Simulation summary

PET-OMat-S (machine-learned potential) predicts that ZrWN2 (zirconium tungsten nitride) (space group P-6, No. 174) (-3% biaxial strain in the (0001) plane) has a V/N of 11.4 A^3/atom.
HSE06@PBE gives a sheet of Sb2S3 (+2.4% uniaxial strain along a shortest lattice vector) an E_vac − E_VBM of 6.12 eV.
LDA predicts that NbWS4 (niobium tungsten sulfide) (space group Cm, No. 8) (on the lattice of NbWSe4) has a DOS within ~0.2 eV of EF of 0.418 states/eV per atom.
PET-OMat-S (machine-learned potential) predicts that V3InO6 (vanadium indium oxide) (space group R3, No. 146) has a lowest zone-centre optic mode frequency (negative when imaginary) of 156.4 cm-1.
rev-vdW-DF2 predicts that NbW2Mo3S6Se6 (space group P-62m, No. 189) (+1.5% uniaxial strain along [0001]) has an E(ε) − E(0) of 0.462 meV atom⁻¹ and a longitudinal stress in uniaxial tension (+) or compression (−) of 0.702 GPa.
LDA gives the V-Co-Ni compound V6CoNi (space group Pm-3, No. 200) a ΔEf of -0.20 eV per atom.
SCAN predicts that SnHgSeTe (space group Pmm2) (-3% uniaxial strain along [001]) has a DOS within ~0.2 eV of EF of 0.209 states/eV per atom and a ⟨vF⟩ of 7.304 10⁵ m/s.
PET-OMat-S (machine-learned potential) predicts that the Co-Ni-Pd compound CoNi4Pd5 (space group P-6m2, No. 187) has a modulus of rigidity (Hill average) of 58.00 GPa, an isotropic Young's modulus in the Voigt–Reuss–Hill (VRH) scheme of 156.9 GPa, an elastic constant C11 of 262.4 GPa, an elastic constant C12 of 139.9 GPa, an elastic constant C13 of 126.2 GPa and an elastic constant C33 of 287.1 GPa.
PW91 gives Mn2NiGaN (manganese nickel gallium nitride) (space group P4/mmm, No. 123) a DOS within ~0.2 eV of EF of 0.557 states/eV per atom, a spin polarization ratio near the Fermi energy of 0.87 % and a maximum atom-resolved spin moment of 1.550 μ_B.
LDA predicts that Au2AgIn (space group P-6m2) (at 0.5 GPa) has a V/N of 20.4 A^3/atom.
PBE predicts that BiSn (space group Fm-3m) (+2% uniaxial strain along [110]) has an E(ε) − E(0) of 0.903 meV atom⁻¹ and a longitudinal stress in uniaxial tension (+) or compression (−) of 0.510 GPa.
r2SCAN+D3(BJ) predicts that Cd4SSeTe2 (space group Pm, No. 6) (at 4 GPa) has a V/N of 28.4 A^3/atom.